At the GGA-PBEsol level, LiZrPtGa in F-43m (+4.5% biaxial strain in the (001) plane) shows a minimum optical phonon frequency ω_min at the Γ point (imaginary modes negative) of 137.5 cm-1.

At the r²SCAN level, Mg2Zn2S3Te in Amm2 (at 4 GPa) shows a minimum optical phonon frequency ω_min at the Γ point (imaginary modes negative) of 46.24 cm-1, a direction-averaged optical dielectric constant of 5.102 and an orientationally averaged refractive index in the long-wavelength limit of 2.259.

At the PET-OMat-S (machine-learned potential) level, W4VC5 in P-6m2 shows a minimum optical phonon frequency ω_min at the Γ point (imaginary modes negative) of 81.75 cm-1.

According to GGA-PBEsol, TiNb2CN2 in P-3m1 has a minimum optical phonon frequency ω_min at the Γ point (imaginary modes negative) of 158.5 cm-1, a phonon-limited basal-plane resistivity at 300 K of 27.16 micro-ohm cm, a phonon-limited resistivity along the c axis at 300 K of 27.90 micro-ohm cm, a λ of 1.161 and an electron MFP at 300 K of 2.508 nm.

At the GGA-PBEsol level, BaCdBiBr in R-3m shows a minimum optical phonon frequency ω_min at the Γ point (imaginary modes negative) of 20.18 cm-1.

At the r²SCAN+D3(BJ) level, SnPtS2Te2 in P3m1 (+2% biaxial strain in the (0001) plane, other dimensions held) shows a minimum optical phonon frequency ω_min at the Γ point (imaginary modes negative) of 22.14 cm-1.

At the GGA-PBEsol level, Sr2IrCd in Cm (+2.25% biaxial strain in the (001) plane, other dimensions held) shows a minimum optical phonon frequency ω_min at the Γ point (imaginary modes negative) of 75.80 cm-1.

At the PET-OMat-S (machine-learned potential) level, FeAuBi3 in P2_1/m shows a minimum optical phonon frequency ω_min at the Γ point (imaginary modes negative) of 28.60 cm-1.